Compound & System & Method & Remark & Result \\
\hline
a-InGaZnO4 (cooling rate 3 K/ps) & In atom (bonded to 4 O and 1 H; to 6 O without the defect; 1.77 Å from the defect) at an O vacancy holding one H (charge -1; as H on metal; the missing O was bonded to 1 In, 1 Ga and 2 Zn; nearest metals Zn at 1.3 Å, Ga at 1.9 Å, Zn at 1.9 Å, In at 2.6 Å and Ga at 3.2 Å) & r²SCAN & such values missed their lab check, which had only other elements; a learned potential made the glass; it may ionize in a larger cell; metals trap two of the electrons, and in HSE06 such forms are almost never as stable as charge +1 & quadrupole coupling constant C_Q of ¹¹⁵In -393 MHz; asymmetry parameter η of the electric field gradient tensor 0.54 \\
polar o-phase (Pca21) ZrO2 (001) film with 8 layers of metal ions and vacuum on both sides & polar axis: c, supercell: 1×2, negative-to-positive face transfer: 1 O²⁻ per 53 Å² & r²SCAN+rVV10 & not checked against measurements & deviation of the cation interplanar spacing d_7,8 from its bulk value (planes indexed from the surface with positive polarization charge) 7.1 % \\